{"compound": "MoReCl7", "space_group": "P1", "method": "r2SCAN+U", "net magnetization [μB/atom]": 0.00}
{"compound": "TiTa3B2N2", "space_group": "Amm2", "method": "r²SCAN", "net magnetization [μB/atom]": 0.00}
{"compound": "Mn2Sn3", "space_group": "No. 12", "method": "r²SCAN", "net magnetization [μB/atom]": 0.00}
{"compound": "AlCoTh", "space_group": "No. 189", "method": "r²SCAN", "net magnetization [μB/atom]": 0.00}
{"compound": "BLaMnO4", "space_group": "No. 62", "method": "r²SCAN", "net magnetization [μB/atom]": 0.00}
{"compound": "Th2CH3", "space_group": "No. 164", "method": "r²SCAN", "net magnetization [μB/atom]": 0.00}
{"compound": "HfNO3Ta", "space_group": "No. 4", "method": "r²SCAN", "net magnetization [μB/atom]": 0.00}
{"compound": "V2OsB2", "space_group": "P4/mbm", "method": "PBE", "net magnetization [μB/atom]": 0.00}
{"compound": "La6Co13Pb", "space_group": "I4/mcm", "method": "r²SCAN", "net magnetization [μB/atom]": 1.04}
{"compound": "CoAs", "space_group": "Pnma", "method": "r2SCAN+rVV10", "net magnetization [μB/atom]": 0.17}
{"compound": "Nb7Si2O11", "space_group": "P-3m1", "method": "PBEsol", "net magnetization [μB/atom]": 0.00}
{"compound": "KMg4Sb3", "space_group": "No. 166", "method": "PBE", "net magnetization [μB/atom]": 0.00}
{"compound": "Li7Fe2O2Cl9", "space_group": "Immm", "method": "r²SCAN", "net magnetization [μB/atom]": 0.00}
{"compound": "FeLiO4", "space_group": "No. 86", "method": "HSE06", "net magnetization [μB/atom]": 0.00}
{"compound": "Cu3F6O6Sb4", "space_group": "No. 197", "method": "PBE", "net magnetization [μB/atom]": 0.16}
{"compound": "Be2N2Sr", "space_group": "No. 164", "method": "r2SCAN+rVV10", "net magnetization [μB/atom]": 0.00}